Computed values

| compound | case | method | remark | result |
|---|---|---|---|---|
| amorphous indium gallium zinc oxide with an atomic ratio of In:Ga:Zn = 2:3:1 | In atom (neighbours O at 2.08, 2.08, 2.11, 2.12 and 2.25 Å; nearest metal Ga at 3.17 Å; 4.44 Å from the defect) at an O vacancy with one H 3.4 Å away (charge 0; as H on metal; the missing O was bonded to 2 In and 2 Ga; the metals nearest to the vacant site are In at 2.2 Å, In at 2.3 Å, Zn at 2.4 Å, In at 2.7 Å and Ga at 3.2 Å) | DFT-r2SCAN | a learned potential made the glass; this form is never the stable one in HSE06 | net s spin on the atom (in its PAW sphere) 0.004 electrons; net p spin on the atom (in its PAW sphere) 0.002 electrons; net d spin on the atom (in its PAW sphere) 0.001 electrons |
| low-density non-crystalline InGaZnO₄ (mass density 5.24 g/cm³) | Ga atom (neighbours O at 1.80 and 1.83 Å; H at 1.90 Å; nearest metal Zn at 2.83 Å; 1.9 Å from the defect) with the most spin in its sphere at an O vacancy holding one H (charge 0; as H on metal; the missing O was bonded to 2 Ga and 1 Zn; nearest metals Ga at 2.1 Å, Ga at 2.5 Å, Zn at 2.7 Å, Ga at 3.4 Å and In at 3.4 Å) | DFT-r2SCAN | a learned potential made the glass; this form is never the stable one in HSE06 | net s spin on the atom (in its PAW sphere) 0.170 electrons; net p spin on the atom (in its PAW sphere) 0.124 electrons; net d spin on the atom (in its PAW sphere) 0.004 electrons |
| amorphous indium gallium zinc oxide with an atomic ratio of In:Ga:Zn = 1:4:1 | O atom (neighbours Ga at 1.87 Å (which has 4 O), Ga at 1.92 Å (4 O), Ga at 1.93 Å (3 O); 2.7 Å from the defect) at an O vacancy holding one H (charge 0; as H on metal; the missing O was bonded to 1 In and 2 Ga; nearest metals Ga at 1.7 Å, In at 2.2 Å, Ga at 2.9 Å, Ga at 3.2 Å and Ga at 3.6 Å) | LAK on r2SCAN geometries | a learned potential made the glass; it may ionize in a larger cell; this form is never the stable one in HSE06 | net s spin on the atom (in its PAW sphere) 0.016 electrons; net p spin on the atom (in its PAW sphere) 0.076 electrons |
| amorphous indium gallium zinc oxide with an atomic ratio of In:Ga:Zn = 1:1:2 | In atom (neighbours O at 2.07, 2.11, 2.14, 2.15 and 2.35 Å; nearest metal Zn at 3.04 Å; 4.22 Å from the defect) at an O vacancy holding one H (charge 0; as H on metal; the missing O was bonded to 1 In, 1 Ga and 1 Zn; nearest metals In at 2.0 Å, Zn at 2.2 Å, Ga at 2.4 Å, Zn at 3.1 Å and Zn at 3.2 Å) | LAK on r2SCAN geometries | a learned potential made the glass; it may ionize in a larger cell; this form is never the stable one in HSE06 | net s spin on the atom (in its PAW sphere) 0.003 electrons; net p spin on the atom (in its PAW sphere) 0.001 electrons; net d spin on the atom (in its PAW sphere) 0.002 electrons |
| amorphous Ga-Zn oxide (Ga:Zn = 5:1) | Ga atom (neighbours O at 1.81, 1.82, 1.82 and 1.93 Å; nearest metal Ga at 2.87 Å; 3.09 Å from the defect) at an O vacancy with one H 2.2 Å away (charge 0; as H on metal; the missing O was bonded to 2 Ga and 1 Zn; the metals nearest to the vacant site are Ga at 1.8 Å, Ga at 2.0 Å, Zn at 2.4 Å, Ga at 3.1 Å and Ga at 3.1 Å) | DFT-r2SCAN | a learned potential made the glass; this form is never the stable one in HSE06 | net s spin on the atom (in its PAW sphere) -0.002 electrons; net p spin on the atom (in its PAW sphere) -0.003 electrons; net d spin on the atom (in its PAW sphere) 0.000 electrons |
| amorphous InGaO_x (In/Ga = 1/5) | Ga atom (neighbours O at 1.90, 1.90, 1.91, 1.99 and 2.09 Å; nearest metal Ga at 2.92 Å; 4.23 Å from the defect) at an O vacancy holding one H (charge 0; as H on metal; the missing O was bonded to 4 Ga; nearest metals Ga at 1.9 Å, Ga at 2.1 Å, Ga at 2.5 Å, Ga at 2.5 Å and Ga at 2.6 Å) | DFT-r2SCAN | a learned potential made the glass; it may ionize in a larger cell; this form is never the stable one in HSE06 | net s spin on the atom (in its PAW sphere) 0.011 electrons; net p spin on the atom (in its PAW sphere) 0.006 electrons; net d spin on the atom (in its PAW sphere) 0.001 electrons |